Computed values

Within DFT-PBEsol, B2AsSb (Aem2) is found to have a volume per atom of 16 Å³/atom.
RhNi7 (Fm-3m) ((001) in-plane biaxial strain of -0.8%) was studied in DFT-r2SCAN, where its volume per atom equals 11 Å³/atom.
Within PBE0, copper(I) perrhenate (I41cd) is found to have a volume per atom of 16 Å³/atom.
C4H6N2S2Pb (Pmmn) was studied in rVV10, where its volume per atom equals 14 Å³/atom.